Calculated properties

GGA-PBEsol gives monoclinic ordered Ge0.25Si0.75O2 in C2/m a minimum optical phonon frequency ω_min at the Γ point (imaginary modes negative) of 199.7 cm^-1.